crystal, system, functional, remark, shortest Mo–Mo bond [angstrom], longest Mo–Mo bond length [angstrom], length of the Mo-C bond to the adsorbed species [angstrom], length of the Mo-Hf bond to the adsorbed species [angstrom]
bare (110)-oriented molybdenum surface, "surface Mo atom (bonded to 10 Mo, and to C and Hf of the adsorbate; level with the adsorbate-free surface's top heavy atom; one of 2 alike) beside intact adsorbed HfCp2Me2, coverage 0.89 per nm²", r2SCAN+rVV10, "partly dissociated, with a bond stretched by over 18%; at best metastable, as a reacted form is lower", 2.64, 3.15, 2.30, 2.76